{"formula": "hexagonal Ta3KS6", "sg": "P-62m, hexagonal", "xc": "r2SCAN+rVV10", "net magnetic moment μ [μB per atom]": 0.05}
{"formula": "Ruddlesden–Popper Nb2SrLi2O7", "sg": "Cmcm, orthorhombic", "xc": "HSE06", "net magnetic moment μ [μB per atom]": 0.00}
{"formula": "cubic CuMg", "sg": "Pm-3m, cubic", "xc": "r²SCAN", "net magnetic moment μ [μB per atom]": 0.00}
{"formula": "HgAsO3", "sg": "R3", "xc": "r²SCAN", "net magnetic moment μ [μB per atom]": 0.00}
{"formula": "BaCN2", "sg": "I4/mcm", "xc": "HSE06", "net magnetic moment μ [μB per atom]": 0.00}
{"formula": "tetragonal SnAg2BaSb", "sg": "I4mm, tetragonal", "xc": "PBEsol", "net magnetic moment μ [μB per atom]": 0.00}
{"formula": "cubic InRhRuTi", "sg": "F-43m, cubic", "xc": "r²SCAN", "net magnetic moment μ [μB per atom]": 0.00}
{"formula": "orthorhombic Li4KSb4", "sg": "Immm, orthorhombic", "xc": "r2SCAN+rVV10", "net magnetic moment μ [μB per atom]": 0.00}